Computed values

| Formula | Symmetry | System | Theory | Remark | Result |
|---|---|---|---|---|---|
| wurtzite GaN | - | S$_{\mathrm{N}}$, charge +1, atom: Ga with 3 N at 1.91 Å and 1 S at 2.25 Å, 2.3 Å from the defect | PBEsol ΔSCF on r2SCAN geometries | such values missed their lab check, which had only other elements | core-level Ga 2p binding-energy shift (relative to the perfect crystal) 0.71 eV |
| gaseous BS⁺ | - | triplet, cation of: boron monosulfide | B2GP-PLYP-D3(BJ)//ωB97X-D3(BJ) | the singlet is spin-contaminated, so the true gap is probably about twice this | electronic energy of the singlet relative to the triplet 0.11 eV |
| monoclinic HfO2 | P21/c | F on O's site next to Sn on Hf's site, charge +1, on the O site with 3 Hf at 2.04 to 2.14 Å | r2SCAN | - | Bader charge of O (one atom 4.1 Å from the defect's centre) -1.34 e; Bader charge of O (one atom 4.8 Å from the defect's centre) -1.34 e |
| rutile TiO2 | P42/mnm | Fe on Ti's site, charge +2, spin 2, about Cs symmetry, nucleus: O with 3 Ti at 1.91 to 2.01 Å, 4.09 Å from the atom with the most spin, mean of 2 alike | DD-PBE0 on HSE06 geometries | the sign means little, as η is near 1 | quadrupole coupling eQVzz/h of ¹⁷O 1.38 MHz |
| Ru | #194 | unsupported 1.07-nm-thick nanosheet with (0001) faces, made, 5 atomic layers, 300 K, current along [1-100] | PBEsol + non-self-consistent spin-orbit coupling on rescaled r2SCAN geometries | not checked against measurements | ballistic conductance per width (Fermi level shifted by -0.2 eV) 22.0 G₀/nm; ballistic conductance per width (Fermi level shifted by -0.1 eV) 23.3 G₀/nm; ballistic conductance per width (Fermi level shifted by +0.1 eV) 24.9 G₀/nm; ballistic conductance per width (Fermi level shifted by +0.2 eV) 24.7 G₀/nm |
| (010) YF$_3$ surface | - | reaction Y* + TMEDA(g) → Y(TMEDA)* (TMEDA = tetramethylethylenediamine) at a top Y atom (originally bonded to 8 F), 1.66 nm² cell | rev-vdW-DF2//r2SCAN+rVV10 | not checked against measurements | reaction energy of the ligand's uptake -1.08 eV |
| Ir | #225 | C atoms randomly occupying interstitial sites, 5.8 per 100 lattice sites | r2SCAN on PBEsol geometries | - | density of states at the Fermi level 0.91 states/(eV atom) |
| O-precovered Mo(110) (θ = 0.5 ML, threefold hollows, 2×1 structure) | - | full inhibitor layer of butanethiol (bound by BuSH → C4H9S* + ½ H2), 1.82 nm² cell, 5.0 molecules per nm² | rev-vdW-DF2//r2SCAN+rVV10 | r2SCAN+rVV10 missed its lab check on layers' densities and losses | mean reaction energy per molecule -1.67 eV; reaction energy of putting back the most weakly held molecule -1.41 eV |